Calculated properties

At the r²SCAN level, Ru on the Si site at the (011) twin boundary in MnP-type NiSi (one solute atom per 0.66 nm²) (remark: not checked against measurements) shows a ΔE_seg for the lowest-energy segregation site, bulk NiSi substitutional reference (negative = attractive) of -0.20 eV.